Calculated properties

Sn3As2P (C2/m) was studied in r2SCAN+rVV10, where its formation energy equals -0.05 eV/atom. Sc$_2$SnP (R$\bar{3}$m) was studied in GGA-PBEsol, where its formation energy equals -1.13 eV/atom. Within LDA, Pt2ZrTiS4Se4 (C2/m) is found to have a formation energy of -0.83 eV/atom. TaRuRhNi (Pmmm) was studied in SCAN (remark: doubtful: it includes the strain energy of another functional's geometry), where its formation energy equals -0.43 eV/atom. Within GGA-PBEsol, Li$_2$TaNbO$_4$ (P$\bar{3}$m1) (2:2 superlattice) is found to have a formation energy of -2.51 eV/atom. Within GGA-PBEsol, Ru$_2$SiGe$_3$ (P3m1) is found to have a formation energy of 0.11 eV/atom. Sc$_2$SiSe (R$\bar{3}$m) was studied in HSE06 (remark: doubtful: it includes the strain energy of another functional's geometry), where its formation energy equals -1.32 eV/atom. NbW$_2$Pt$_3$ (P4/mmm) was studied in rev-vdW-DF2 (remark: doubtful: it includes the strain energy of another functional's geometry), where its formation energy equals -0.36 eV/atom. Within LDA, BaCu$_2$AsP (I4mm) is found to have a formation energy of -0.56 eV/atom. ZrTa3Si2Ge2Te4 (Fmm2) was studied in SOGGA11 (remark: doubtful: it includes the strain energy of another functional's geometry), where its formation energy equals -0.53 eV/atom. magnesium phosphide (P$\bar{3}$m1) was studied in BEEF-vdW, where its formation energy equals -0.66 eV/atom. In the lab, Mg3P2 (Ia-3) shows a formation enthalpy of -0.962 eV/atom (298 K). Within HSE06, ZrMoNiSi$_3$ (Amm2) is found to have a formation energy of -0.47 eV/atom.